Simulation summary

Within RPBE//rev-vdW-DF2, (CH3)2NNH2 adsorbed on Rh(111) precovered with 1.9 (MeCp) per nm² (1.57 nm² cell) (remark: the same calculation in rev-vdW-DF2 missed its lab check on clean surfaces) is found to have an adsorption energy (negative values indicate binding) of 0.18 eV.
Within rev-vdW-DF2//r2SCAN+rVV10, InMe3 adsorbed on bare Si(111), with adatoms and rest atoms (2×2) (molecular adsorption, coverage 0.65 nm⁻²) (remark: the same calculation in r2SCAN+rVV10 missed its lab check; at best metastable, as a reacted form is lower in r2SCAN+rVV10) is found to have an E_ads (negative for stable adsorption) of -0.98 eV.
Within r2SCAN+rVV10//rev-vdW-DF2, Ru(cymene)(chd) adsorbed on Ru(0001) precovered with 7.5 O per nm² (1.59 nm² cell, chd: 1,3-cyclohexadiene, cymene: p-cymene) (remark: the same calculation in rev-vdW-DF2 missed its lab check on clean surfaces; includes a transfer of charge that depends on the cell, and is probably overstated) is found to have an adsorption energy (negative values indicate binding) of -1.52 eV.
Within rev-vdW-DF2, Al(CH3)3 adsorbed on Al/Co-terminated CoAl(110) precovered with 6.6 CO per nm² (0.91 nm² cell) (remark: this method missed its lab check on clean surfaces; an adsorbed state may be short-lived) is found to have an adsorption energy (negative values indicate binding) of -0.64 eV.
Within optB88-vdW//rev-vdW-DF2, cyclo[CH2CH2CH2CH2CH2] adsorbed on Al-terminated Ni2Al3(10-11) (remark: the same calculation in rev-vdW-DF2 missed its lab check) is found to have an adsorption energy (negative values indicate binding) of -0.50 eV and a formation energy relative to CH4(g) and H2(g) of 2.98 eV.
Within ωB97M-V//r2SCAN+rVV10, NH2 on fluorinated monoclinic ZrO2(001) with F_br at 7.5 nm⁻² (molecular adsorption, coverage 0.93 nm⁻²) (remark: not checked against measurements) is found to have an E_ads (negative for stable adsorption) of -1.24 eV.
Within optB88-vdW//rev-vdW-DF2, Cl_ad on the Al-terminated Al3Ti(110) slab already carrying 10.7 C adatoms per nm² (cell cross-section 1.4 nm^2) (remark: the same calculation in rev-vdW-DF2 missed its lab check on clean surfaces; the surface itself rearranges; the layer rearranges into a lower form than its reference; the layer has a lower arrangement that the search missed; may include a further rebuilding of the surface) is found to have an adsorption energy (negative values indicate binding) of -4.76 eV.
acetic acid adsorbed on β-Si3N4(0001) with 6.0 Cl and 6.0 NH per nm² (molecular adsorption, coverage 0.67 nm⁻²) was studied in r2SCAN+rVV10 (remark: not checked against measurements), where its E_ads (negative for stable adsorption) equals -0.30 eV.
Within ωB97M-V//r2SCAN+rVV10, Sn(NMe2)4 adsorbed on hydroxylated β-Ga2O3(010), with 5.8 terminal OH and 5.8 bridging OH per nm² (coverage 0.73 per nm², intact) (remark: not checked against measurements) is found to have an E_ads (negative for stable adsorption) of -1.54 eV.
Ru(EtCp)2 adsorbed on fluorinated bixbyite Y2O3(111), with 3.1 bridging F per nm² (coverage 0.52 per nm², intact) was studied in RPBE-D3//r2SCAN+rVV10 (remark: not checked against measurements), where its E_ads (negative for stable adsorption) equals -1.21 eV.
BH2OC(CF3)(CHC(CF3)(O)) on Ir(111) was studied in RPBE//rev-vdW-DF2 (remark: the same calculation in rev-vdW-DF2 missed its lab check; a bond is so stretched that an adsorbate may be little more than its pieces; a lower, chelated state may have been missed; some starts fell apart, so it may be short-lived), where its adsorption energy (negative values indicate binding) equals 0.03 eV.
Within HSE06-D3//r2SCAN+rVV10, trisilylamine adsorbed on clean AlN(10-10) (molecular adsorption, coverage 1.08 nm⁻²) (remark: not checked against measurements; at best metastable, as a reacted form is lower in r2SCAN+rVV10) is found to have an E_ads (negative for stable adsorption) of -1.60 eV.
Within rev-vdW-DF2//r2SCAN+rVV10, octafluorocyclobutane adsorbed on bare hexagonal La2O3(0001) (molecular adsorption, coverage 0.83 nm⁻²) (remark: not checked against measurements) is found to have an E_ads (negative for stable adsorption) of -0.39 eV.
Within optB88-vdW//rev-vdW-DF2, Mo(CH2CHCHCH2)3 adsorbed on Mo(110) precovered with 11.4 H per nm² (1.75 nm² cell) (remark: the same calculation in rev-vdW-DF2 missed its lab check on clean surfaces) is found to have an adsorption energy (negative values indicate binding) of -2.72 eV.
EtSH adsorbed on α-cristobalite SiO2(101) with 4.9 Si-H per nm² (molecular adsorption, coverage 0.61 nm⁻²) was studied in r2SCAN+rVV10 (remark: not checked against measurements), where its E_ads (negative for stable adsorption) equals -0.32 eV.
hexafluorobutadiene adsorbed on GaN(0001), with NH2 on three in four of the top Ga atoms and NH3 on the rest (coverage 0.95 per nm², intact) was studied in rev-vdW-DF2//r2SCAN+rVV10 (remark: not checked against measurements; the slab has an unscreened polarization field; at best metastable, as a reacted form is lower in r2SCAN+rVV10), where its E_ads (negative for stable adsorption) equals -0.35 eV.
MoOI3 adsorbed on Si-terminated Mo5Si3(110) was studied in rev-vdW-DF2 (remark: this method missed its lab check), where its adsorption energy (negative values indicate binding) equals -4.13 eV and its formation energy relative to Mo(s), HI(g), H2O(g) and H2(g) equals -4.88 eV.
Within optB88-vdW//rev-vdW-DF2, Si3H8 at the Si-terminated (111) surface of CoSi2 precovered by 0.7 iPr-dad per nm² (1.49 nm² cell, iPr-dad: 1,4-diisopropyl-1,4-diazabutadiene) (remark: the same calculation in rev-vdW-DF2 missed its lab check on clean surfaces) is found to have an adsorption energy (negative values indicate binding) of -0.83 eV.
Within RPBE-D3//r2SCAN+rVV10, HBr adsorbed on Ge(110), with one H on each top Ge atom (coverage 0.74 per nm², intact) (remark: not checked against measurements) is found to have an E_ads (negative for stable adsorption) of -0.18 eV.
the MeCpPtMe3 + clean Ni(111) adsorption system (molecular adsorption, coverage 1.20 nm⁻²) was studied in r2SCAN+rVV10 (remark: this method missed its lab check; partly dissociated, with a bond stretched by over 18%), where its E_ads (negative for stable adsorption) equals -1.96 eV.
Within r2SCAN+rVV10, Hf(NEtMe)4 adsorbed on hydroxylated bixbyite In2O3(111), with 3.4 bridging OH per nm² (coverage 0.56 per nm², intact) (remark: not checked against measurements; at best metastable, as a reacted form is lower in r2SCAN+rVV10; a bond of the surface opens) is found to have an E_ads (negative for stable adsorption) of -1.90 eV.
Si2Cl6_ad on the Si termination of tetragonal MoSi2(112) already bearing Cl adatoms at an areal density of 6.5 nm⁻² (cell cross-section 1.24 nm^2) was studied in optB88-vdW//rev-vdW-DF2 (remark: the same calculation in rev-vdW-DF2 missed its lab check on clean surfaces; the surface itself rearranges; may include a further rebuilding of the surface), where its adsorption energy (negative values indicate binding) equals -0.72 eV and its adsorption energy relative to that on the clean surface (positive = destabilized) equals 0.01 eV.
HNMe2 adsorbed on a free monolayer of MoSe2 (molecular adsorption, coverage 0.66 nm⁻²) was studied in ωB97M-V//r2SCAN+rVV10 (remark: not checked against measurements), where its E_ads (negative for stable adsorption) equals -0.43 eV.
CoCp(CO)2 adsorbed on Co/Si-terminated CoSi(100) precovered with 1.9 (Cp) per nm² (cell cross-section 1.56 nm^2) was studied in r2SCAN+rVV10//rev-vdW-DF2 (remark: the same calculation in rev-vdW-DF2 missed its lab check on clean surfaces; the energy of spin polarization is rev-vdW-DF2's; an adsorbed state may be short-lived; the slab's lower magnetic state isn't used), where its adsorption energy (negative values indicate binding) equals -2.32 eV and its adsorption energy relative to that on the clean surface (positive = destabilized) equals 0.17 eV.